With HSE, we obtain for InSn2(001) surface in I4/mmm, tetragonal (7.4 Å thick film) (remark: doubtful: it includes the strain energy of another functional's geometry) a surface energy per unit area of 0.47 J/m^2.
With r2SCAN+D3(BJ), we obtain for NbWS2Se2 in C2/m, monoclinic a ΔHf of -0.96 eV per atom.
With GGA-PBEsol, we obtain for NdCoSi3 in I4mm an electronic DOS in a window of about ±0.4 eV centered on the Fermi energy of 1.347 states/eV per atom, a spin polarization ratio near the Fermi energy of 75.38 % and a maximum spin magnetic moment on a single atom of 3.093 μ_B.
With HSE, we obtain for Rh3Ga(100) surface in Pmmn, orthorhombic (4.4 Å thick film) (remark: doubtful: it includes the strain energy of another functional's geometry) a surface energy per unit area of 1.67 J/m^2.
Calculations on Ta3Si(100) surface in I-4, tetragonal (10.2 Å thick film) with TASK yield a work function φ of 3.68 eV.
Calculations on the (001) surface of Ti2Mo in I4/mmm (14.1 Å film) with HSE (remark: doubtful: it includes the strain energy of another functional's geometry) yield a surface energy per unit area of 1.49 J/m^2.
Calculations on v(Pd)[0] (site 4 of 5) in MgSc3Pd12 in P4/mmm, tetragonal (32-site supercell, all Δμ = 0 relative to the elemental phases) with PET-OMat-S (machine-learned potential) yield an E_form of 1.54 eV.
With HSEsol, we obtain for Zr2CrWTa4C8 in P-1 a theoretical band gap of 0.00 eV.
With LDA, we obtain for Cu2SiSe3(100) surface in Cmc2_1, orthorhombic (5.7 Å thick film) an ionisation energy of 5.11 eV.
With r²SCAN, we obtain for NbPd3Zn2(110) surface in P4/mmm, tetragonal (6.0 Å thick film) an electronic DOS in a window of about ±0.2 eV centered on the Fermi energy of 0.537 states/eV per atom.
With HSEsol, we obtain for Mg6In2N(111) surface in Fm-3m, cubic (10.2 Å thick film) a theoretical band gap of 0.00 eV.
Calculations on VGa4 in Im-3m, cubic with BEEF-vdW yield a magnetization M of 0.12 μB/atom.
With HSE, we obtain for a neutral S vacancy (site 2 of 2) in Cd3S2Te in P63mc (48-atom cell, from the pure elements) (remark: doubtful: it includes the strain energy of another functional's geometry) an E_form of 2.95 eV.
Calculations on Sr2NiF6 in P-3m1, trigonal with SCAN+rVV10 yield a maximum spin magnetic moment on a single atom of 1.745 μ_B.
With MACE-MPA-0 (machine-learned potential), we obtain for Cu4Hg2Sn2SeSTe6 in Cm a transverse acoustic velocity vT in polycrystalline form of 1.579 km s⁻¹ and a Debye characteristic temperature from elastic data of 171.1 K.
With HSE, we obtain for Cd(Zn) (site 1 of 3) in ordered Hg0.5Zn0.5Te in P1, triclinic (substituted fraction x = 1/6) (remark: doubtful: it includes the strain energy of another functional's geometry) a ΔE_sub of 0.06 eV.